First-principles data

ordered Ta<sub>0.5</sub>Nb<sub>0.5</sub>Ru<sub>3</sub> in No. 123 was studied in r2SCAN, where its formation energy from the elements equals -0.18 eV/atom.
Within PET-MAD-S 1.6 (machine-learned potential), Sc<sub>2</sub>Sb<sub>2</sub>Te<sub>3</sub> in No. 166 (remark: doubtful: it includes the strain energy of another functional's geometry) is found to have a formation energy from the elements of -0.20 eV/atom.
NaTiNI in No. 160 was studied in PBEsol, where its V/N equals 17.8 A^3/atom.
Within PBE, Cd<sub>5</sub>HgS<sub>2</sub>Se<sub>4</sub> in No. 156 (remark: doubtful: it includes the strain energy of another functional's geometry) is found to have a formation energy from the elements of -0.55 eV/atom.